Calculated properties

Li3NbO4 (space group I-43m), Ga substituting for Nb, 1 in 4
functional: GGA-PBEsol
net spin magnetic moment per cell: 2 μ_B
largest single-site spin moment (m<sub>max</sub>): 0.472 μ_B

Ge<sub>2</sub>N<sub>2</sub>O (space group Cm), As-for-Ge substitution (As<sub>Ge</sub>), 1 in 12
functional: LDA
net spin magnetic moment per cell: 1 μ_B
largest single-site spin moment (m<sub>max</sub>): 0.362 μ_B

Th3P4-type zirconium(IV) nitride, Ni-for-Zr substitution (Ni<sub>Zr</sub>), 1 in 12
functional: r²SCAN
remark: doubtful
net spin magnetic moment per cell: 1.132 μ_B
largest single-site spin moment (m<sub>max</sub>): 1.005 μ_B

anti-ReO3 copper nitride, Cr-for-Cu substitution (Cr<sub>Cu</sub>), 4.17% Cr
functional: GGA-PBEsol
remark: doubtful: the moment doesn't fit the electron count, so bands are partly filled on this k-mesh
net spin magnetic moment per cell: 3.936 μ_B
largest single-site spin moment (m<sub>max</sub>): 2.665 μ_B

KFeO2 (space group I-42d), Ag substituting for K, 1 in 8
functional: r2SCAN+rVV10
net spin magnetic moment per cell: 0.000 μ_B
largest single-site spin moment (m<sub>max</sub>): 3.636 μ_B

silver chromium thiophosphate (space group P2/c), Cd-for-Ag substitution (Cd<sub>Ag</sub>), 1 in 4
functional: r²SCAN
remark: not the ground state
net spin magnetic moment per cell: 11 μ_B
largest single-site spin moment (m<sub>max</sub>): 2.736 μ_B

BeAl<sub>2</sub>SiN<sub>4</sub> (space group I-42m), Pb-for-Al substitution (Pb<sub>Al</sub>), 1 in 16
functional: LDA
net spin magnetic moment per cell: 0.999 μ_B
largest single-site spin moment (m<sub>max</sub>): 0.157 μ_B

ZnTe (space group P6422), Ga substituting for Zn, 1 in 12
functional: LDA
remark: doubtful
net spin magnetic moment per cell: 0.024 μ_B
largest single-site spin moment (m<sub>max</sub>): 0.005 μ_B

Pt5Au (space group P4/mmm), Ni substituting for Pt (site 3 of 3), 20% Ni
functional: LDA
remark: doubtful
net spin magnetic moment per cell: 1.133 μ_B

nickel tungstate (space group P2/c), Y-for-W substitution (Y<sub>W</sub>), 1 in 4
functional: r²SCAN
remark: not the ground state
net spin magnetic moment per cell: 5 μ_B
largest single-site spin moment (m<sub>max</sub>): 1.627 μ_B

Fr2NaTlF6 (space group Fm-3m), O substituting for F, 4.17% O
functional: r²SCAN
net spin magnetic moment per cell: 1 μ_B
largest single-site spin moment (m<sub>max</sub>): 0.912 μ_B

cesium lead bromide (space group R-3c), Bi-for-Pb substitution (Bi<sub>Pb</sub>), 1 in 6
functional: LDA
remark: doubtful
net spin magnetic moment per cell: 0.333 μ_B
largest single-site spin moment (m<sub>max</sub>): 0.066 μ_B